Computed values

At the PET-OMat-S (machine-learned potential) level, Ge15P in Fmm2 (middle pair) shows a pair binding energy (negative = bound) of 0.181 eV. At the PBE+D3(BJ) level, TiSnS4 in P-3m1 shows an a of 3.531 Å and a unit cell dimension c of 11.35 Å. According to MACE-MPA-0 (machine-learned potential), a (11-20)-oriented C2NbTa surface in P-6m2 (film 6.2 angstroms in thickness) has a surface energy of 2.70 J/m2. According to PBEsol, WMoN2 in P-6m2 has a theoretical electronic band gap of 0.00 eV. According to PBE, Cd6S2SeTe3 in P31m has an elastic Debye temperature θ_D of 172.1 K. At the PBEsol level, Hg substituting for In (site 2 of 2) in In5GaN6 in P31m (1 in 15) (remark: doubtful: the moment doesn't fit the electron count, so bands are partly filled on this k-mesh) shows a net spin magnetic moment per cell of 0.511 Bohr magnetons and a highest spin magnetic moment among all atomic sites of 0.053 Bohr magnetons. According to BLYP, TiSi in Cmmm has an electronic DOS in a window of about ±0.2 eV centered on the Fermi energy of 0.535 states/eV per atom. According to BLYP, a neutral Te-site vacancy in a sheet of GeTe (36-site supercell) has an electron affinity (EA) of 3.49 eV. At the PBE+D3(BJ) level, SSeZr in P3m1 shows a V/N of 22.9 A^3/atom. According to PBEsol, the (100) surface of NiPdSi2 in Pmn21 (6.8 Å film) has an average nearest-neighbor distance of 2.284 Å, a slab thickness between the outermost nuclei of 4.990 Å and a smallest interatomic separation of 2.212 Å. At the r2SCAN level, AsGa2InP2 in Cm shows an a of 13.27 Å, a b-axis lattice constant of 4.003 Å, a unit cell dimension c of 5.686 Å, a volumetric mass density of 4.755 g/cm3, an average nearest-neighbor distance of 2.405 Å and a β (conventional cell) of 115.2 degrees. As measured, bulk AlP (zincblende, F-43m) has a smallest direct gap of 3.63 eV (at zone centre, extrapolated to 0 K). According to r2SCAN, a (10-10)-oriented wurtzite AlP surface (film 10.1 angstroms in thickness) has a theoretical smallest valence-to-conduction band gap at the same k-point of 2.325 eV. At the SCAN level, a neutral O-site vacancy in Li8O6Pb in R-3 (vs. pure elements, 30 atoms/cell) (remark: doubtful: it includes the strain energy of another functional's geometry) shows a formation enthalpy of 3.55 eV. According to rev-vdW-DF2, a neutral Bi-on-Pb antisite in PbBi2Te4 in R3m (28-atom cell) has an average outward displacement of the defect's nearest neighbors of -0.040 Å and a maximum displacement of a host atom from its unrelaxed position of 0.085 Å. According to PBEsol, a (110)-oriented MnZn surface in Pm-3m (film 6.2 angstroms in thickness) has a work function φ of 4.76 eV. At the RPBE level, a (100)-oriented CdS3Zn2 surface in I-4m2 (film 5.9 angstroms in thickness) shows an ionization energy of 5.82 eV. According to PBE, a neutral H interstitial in L10 NiPt in P4/mmm (32-atom cell) has a maximum displacement of a host atom from its unrelaxed position of 0.044 Å. According to PBE, a (100)-oriented Ag3Pd surface in Pnnm (film 7.5 angstroms in thickness) has a surface energy of 0.91 J/m2. When AgCl (Fm-3m) is measured, the density is 5.5 g/cm³ (specific gravity). According to PBEsol, rock-salt AgCl in Fm-3m has a volumetric mass density of 5.900 g/cm3, an average nearest-neighbor distance of 2.722 Å and an average distance between Cl and its 6 nearest neighbours of 2.722 Å. At the rVV10 level, an atomically thin sheet of FePTe3 in C2/m (1 ML) shows a work function φ of 4.89 eV. According to PBE, C3Hf2N5Zr6 in C2 has a V/N of 12.4 A^3/atom. According to LDA, a (110) film of BSb (about 8 Å thick) has an ionization energy of 5.06 eV. At the PBE level, C4Si5Sn3 in Pm shows a formation energy per atom of 0.56 eV/atom. According to PBE, Ta on the Hf site in HfZr in P-6m2 (12.5% Ta doping) has an electronic DOS in a window of about ±0.4 eV centered on the Fermi energy of 1.082 states/eV per atom. According to rev-vdW-DF2, a neutral Se-site vacancy (site 2 of 4) in MoNbS2Se2 in P3m1 (vs. pure elements, 36 atoms/cell) has a formation enthalpy of 3.01 eV. At the BLYP level, Nb on the vanadium site in N2VW in Imm2 (site fraction 1/8) (remark: doubtful: it includes the strain energy of another functional's geometry) shows a substitutional energy of 0.65 eV. According to r2SCAN, Ga substituting for Si in Si in Ia-3 (1 in 32) has an a of 6.645 Å, an avg. dopant–NN distance (4 neighbors) of 2.436 Å and a change in cell volume per atom of 0.084 %. Experimentally, bulk NSc (rock-salt, Fm-3m) has a smallest direct gap of 2.1 eV. At the RPBE level, a (110)-oriented cubic NSc surface (film 9.5 angstroms in thickness) shows a theoretical smallest valence-to-conduction band gap at the same k-point of 0.806 eV. According to PBE, a (11-20)-oriented AsGa3Sb2 surface in P3m1 (film 4.3 angstroms in thickness) has an electron affinity (EA) of 3.87 eV. At the r2SCAN level, a neutral N-site vacancy (site 3 of 6) in InN2Sc in Cm (36-site supercell) shows an average outward displacement of the defect's nearest neighbors of -0.073 Å and a maximum displacement of a host atom from its unrelaxed position of 0.179 Å. At the rSCAN level, a neutral Ti vacancy in Y2Ti2GeSi in P4mm (24-atom cell) shows an electronic DOS in a window of about ±0.4 eV centered on the Fermi energy of 1.038 states/eV per atom. According to LDA, Y2Sc3N5 in C2/m (remark: doubtful: it includes the strain energy of another functional's geometry) has a formation energy per atom of -2.43 eV/atom.